First-principles data

| Formula | Symmetry | System | experiment | Functional | Remark | CBM effective mass [m_e] |
|---|---|---|---|---|---|---|
| 1T-SnSe2 | - | - | electron mass = 0.4 m_e (trigonal) | N12-SX | - | 0.37 |
| LiAlW2O8 | P-3m1 | - | - | r2SCAN meta-GGA | doubtful | 2.99 |
| C26H10F2N4S2 | P-1, no. 2 | - | - | r2SCAN+D3(BJ) | doubtful: the cell isn't fully relaxed | 1.40 |
| Mg2Pb2P3As | C2, no. 5 | - | - | PBEsol+D3 | doubtful: the gap is so narrow that the bands may be inverted | 0.04 |
| Rb2AuBi | Cmcm | - | - | GGA-PBEsol | - | 0.20 |
| MgCd2Cl6 | C2/m, no. 12 | - | - | r2SCAN+rVV10 | - | 0.42 |
| SrCu2O2 | I4_1/amd, no. 141 | - | - | optB88-vdW | doubtful: the result may have an error that comes from the set-up or the analysis | 0.46 |
| La2O3 | Pnma, no. 62 | +1% equibiaxial strain in (100) | - | GGA-PBEsol | - | 0.80 |
| HgMg4Se2Te3 | R3m, no. 160 | - | - | HSE06 hybrid DFT | - | 0.15 |
| HfS2O6 | P-3m1, no. 164 | - | - | r2SCAN+D3(BJ) | - | 0.86 |
| Mg6GeO8 | Fm-3m, no. 225 | -1.6% equibiaxial strain in (001) | - | r2SCAN+rVV10 | - | 0.37 |
| TiO2(B) | - | [001]–[010] shear strain: +4.5% | unstrained TiO2 (anatase, I41/amd): electron mass = 1 m_e (smallest effective mass, slightly oxygen-deficient) | DFT-LDA | - | 1.92 |
| dimorphite (As4S3) | Pnma | - | - | rev-vdW-DF2 | - | 0.81 |
| C3H7NO2 | P-1, no. 2 | - | - | HSE06+D3 | doubtful: two programs disagree under rVV10 | 1.69 |
| MgCd2Te3 | C2, no. 5 | [100]–[010] shear strain: +3% | - | r2SCAN meta-GGA | - | 0.11 |
| RbCdCl2Br | P4/mmm, no. 123 | uniaxially strained by -1% along [001] | - | r2SCAN meta-GGA | - | 0.24 |
| CuCN | P6mm, no. 183 | - | - | r2SCAN+D3(BJ) | doubtful: two programs disagree under rev-vdW-DF2 | 0.31 |
| Cs2KHfOF5 | I4mm | - | - | r2SCAN meta-GGA | - | 0.48 |
| MgZrN2 | P3m1, no. 156 | - | - | HSE06 hybrid DFT | - | 0.80 |
| Li2Ta2SeS3 | P3m1 | - | - | WC | - | 0.46 |
| B2PN | Pm, no. 6 | - | - | r2SCAN+rVV10 | - | 0.81 |
| LaSc3O6 | Imm2 | - | - | GGA-PBEsol | - | 1.68 |
| MgCd4S3Se2 | R3m, no. 160 | - | - | optB88-vdW | - | 0.13 |
| LiNbS2 | P-6m2, no. 187 | - | - | r2SCAN meta-GGA | - | 0.50 |
| C5H6N2O5 | P-1, no. 2 | -2.4% equibiaxial strain in (001) | - | HSE06+D3(BJ) | - | 4.28 |
| C18H12N4 | P-1 | at 1.5 GPa | - | r2SCAN+D3(BJ) | - | 0.87 |
| C3IN | P2_1/m, no. 11 | at the lattice parameters of C3BrN | - | r2SCAN+D3(BJ) | - | 0.63 |
| InSbF6 | C2/m, no. 12 | - | - | HSE06 hybrid DFT | doubtful: the cell may not be fully relaxed | 0.51 |
| C7H8N4Te | P21 | - | - | mBEEF | doubtful | 5.85 |
| Ge2H7N3O2 | P-1, no. 2 | - | - | rVV10 | - | 1.35 |
| SnHgZn2S4 | I-42m, no. 121 | -2% equibiaxial strain in (001) | - | r2SCAN meta-GGA | - | 0.67 |
| Mg3ZnO4 | Cmmm | - | - | r2SCAN+rVV10 | - | 0.33 |